1. InGaSb2 (P1), neutral Sb vacancy (next to 2 Ga and 2 In), 36-atom cell, from the pure elements: PBEsol (remark: doubtful) formation enthalpy 2.28 eV
2. cubic SrTiO3 (Pm-3m), neutral Sr vacancy, 40-atom cell, from the pure elements: RPBE (remark: doubtful: it includes the strain energy of another functional's geometry) formation enthalpy 7.75 eV
3. GeSi2N4 (P21/m, monoclinic), (010) facet, 5.9-Å-thick slab: LDA calculated energy band gap 1.60 eV
4. Sr2MgWO6 (Fm-3m, cubic): PET-MAD-S 1.6 (machine-learned potential) atomic volume 12.4 Å^3/atom
5. Ge2BiSb3Te8 (Pm, monoclinic): HSE06@PBE (remark: doubtful: the step to a band edge, which was taken from another method's bands, may not hold here) calculated direct band gap 0.487 eV
6. wurtzite CdS (P63mc), Zn substituting for Cd, 1 in 18: PBEsol a-axis lattice constant 4.099 Å, length of lattice vector c 6.676 Å, avg. dopant–NN distance (4 neighbors) 2.351 Å, ΔV/V (per-atom volumes) -1.332 %
7. CaMg3H8 (Immm, orthorhombic), Va_Mg⁰ (site 2 of 2), 24-atom cell, chemical potentials of the pure elements: r2SCAN formation enthalpy 3.36 eV
8. LuRu2Si2 (I4/mmm), (100) surface, 8.3 Å film: PBE work function 4.46 eV
9. LiBC5 (Amm2), (010) surface, 3.8 Å film: PET-MAD-S 1.6 (machine-learned potential) surface energy per unit area 3.70 J m⁻²
10. Mn4Cu (R-3m, rhombohedral), (10-11) facet, 4.2-Å-thick slab: r2SCAN (remark: doubtful) electronic DOS in a window of about ±0.2 eV centered on the Fermi energy 1.224 states/eV per atom
11. ordered CaSn0.5Ge0.5, (010)-oriented film, film thickness ~9 Å, plane indexed on the ordered lattice, Li replacing the outermost Ca atoms: PBEsol (remark: doubtful) work function 3.84 eV
12. Pb3SSe2 (Immm, orthorhombic), (100) facet, 8.5-Å-thick slab: HSE06 electron affinity χ 3.29 eV
13. Sc3InGa2N6 (R3): r2SCAN+D3(BJ) electron effective mass m* 0.22 m₀
14. PdTiMoSe6 (Cm), sheet, 2 layers: LDA (remark: doubtful) work function 5.51 eV
15. ordered NbAs0.5P0.5 (Imm2, orthorhombic): PBE electronic DOS in a window of about ±0.2 eV centered on the Fermi energy 0.185 states/eV per atom
16. alpha-WO3 (P4/nmm, tetragonal): HSE06@PBE calculated energy band gap 2.18 eV; vs observed: WO3 (P21/c): band gap 2.7 eV
17. MoPI (P63mc, hexagonal), Se_I, 25% Se-doped: r2SCAN electronic DOS in a window of about ±0.4 eV centered on the Fermi energy 0.307 states/eV per atom
18. ordered SrZr0.5Ti0.5O3 (I4/m, tetragonal), (100) facet, 11.4-Å-thick slab: r2SCAN surface energy per unit area 1.19 J m⁻²
19. NbWC2 (P-6m2, hexagonal), P_C (next to 3 Nb and 3 W), sublattice concentration 1/16: r2SCAN a-axis lattice constant 3.144 Å, length of lattice vector c 10.62 Å, avg. dopant–NN distance (6 neighbors) 2.404 Å, ΔV/V (per-atom volumes) 3.149 %
20. OsSe2 (Pa-3), (001) surface, 8.9 Å film: r2SCAN ionisation energy 4.91 eV
21. PdNiSi2 (Pmn21, orthorhombic): PET-OMat-S (machine-learned potential) atomic volume 13.6 Å^3/atom
22. delta-TiH2 (Fm-3m), (111) surface, 7.7 Å film: PBEsol work function 4.25 eV
23. WN (P63/mmc, hexagonal), Va_W⁰ (site 2 of 2), 32-atom simulation cell, W-rich chemical potentials: PBEsol formation enthalpy -1.19 eV
24. AuCuIn8 (C222, orthorhombic), (010) facet, 6.0-Å-thick slab: PBEsol surface energy per unit area 0.52 J m⁻²